Simulation summary

C12H10Br4 [P-1] by r2SCAN+rVV10 → first-neighbor distance r(C–H) 1.08 Å, smallest carbon–carbon separation d_min 1.38 Å, first-neighbor distance r(C–Br) 1.96 Å
La6SbP2Te3 [C2/m] by r2SCAN+rVV10 → V/N 31.8 Å^3/atom